First-principles data

compound  system  method  remark  result
C absorbed interstitially just under the (100) surface of Pd  1.6 C atoms/nm², most stable site up to 2.15 Å deep  r2SCAN+rVV10 on rescaled rev-vdW-DF2 geometries  the same calculation in rev-vdW-DF2 missed its lab check on pure metals  absorption energy (μ_C = E(CH$_{4}$) − 2 E(H$_{2}$), gas-phase references, exothermic negative) 1.42 eV; energy relative to the adsorbed state C* 0.58 eV
subsurface interstitial C under the Ir(100) surface  1.7 C atoms/nm², most stable site 2.15 to 4.3 Å deep  r2SCAN+rVV10 on rescaled rev-vdW-DF2 geometries  the same calculation in rev-vdW-DF2 missed its lab check on pure metals; the real surface reconstructs, unlike this one  absorption energy (μ_C = E(CH$_{4}$) − 2 E(H$_{2}$), gas-phase references, exothermic negative) 3.71 eV; energy relative to the adsorbed state C* 2.75 eV
atomic sulfur incorporated interstitially in tetragonal MoSi$_{2}$ just below its Si-terminated (112) facet  1.2 S atoms/nm², most stable site 2.15 to 4.3 Å deep  rev-vdW-DF2  this method missed its lab check on pure metals; metastable, as a structure with a displaced host atom lies over 1 eV lower  ΔE$_{abs}$ of S vs. gas-phase H$_{2}$S − H$_{2}$ (negative = exothermic) 4.95 eV; energy relative to the adsorbed state S* 6.34 eV
subsurface interstitial C under the Si-terminated IrSi(011) surface  axes b < a < c, 1.3 C atoms/nm², most stable site up to 2.15 Å deep  RPBE on rescaled rev-vdW-DF2 geometries  the same calculation in rev-vdW-DF2 missed its lab check on pure metals; a whole plane shifted sideways, so it may depend on the slab's size  absorption energy (μ_C = E(CH$_{4}$) − 2 E(H$_{2}$), gas-phase references, exothermic negative) 3.75 eV; energy relative to the adsorbed state C* 0.71 eV
O absorbed interstitially just under the (111) surface of Al  2.0 O atoms/nm², most stable site 2.15 to 4.3 Å deep  BEEF-vdW on rescaled rev-vdW-DF2 geometries  the same calculation in rev-vdW-DF2 missed its lab check on pure metals  ΔE$_{abs}$ of O vs. gas-phase H$_{2}$O − H$_{2}$ (negative = exothermic) -1.06 eV; energy relative to the adsorbed state O* 0.90 eV
interstitial oxygen just below the Co/Si-terminated (100) surface of CoSi  1.3 O atoms/nm², most stable site up to 2.15 Å deep  RPBE on rescaled rev-vdW-DF2 geometries  the same calculation in rev-vdW-DF2 missed its lab check on pure metals; the clean slab may be magnetic  ΔE$_{abs}$ of O vs. gas-phase H$_{2}$O − H$_{2}$ (negative = exothermic) 2.81 eV
interstitial silicon just below the Al/Ni-terminated (110) surface of NiAl  1.4 Si atoms/nm², most stable site 2.15 to 4.3 Å deep  RPBE on rescaled rev-vdW-DF2 geometries  the same calculation in rev-vdW-DF2 missed its lab check on pure metals; metastable, as a structure with a displaced host atom lies over 1 eV lower  absorption energy (Si taken from solid Si, negative if exothermic) 3.96 eV; energy relative to the adsorbed state Si* 3.67 eV
interstitial oxygen just below the Al/Co-terminated (110) surface of CoAl  1.5 O atoms/nm², most stable site up to 2.15 Å deep  RPBE on rescaled rev-vdW-DF2 geometries  the same calculation in rev-vdW-DF2 missed its lab check on pure metals  ΔE$_{abs}$ of O vs. gas-phase H$_{2}$O − H$_{2}$ (negative = exothermic) 1.86 eV; energy relative to the adsorbed state O* 2.30 eV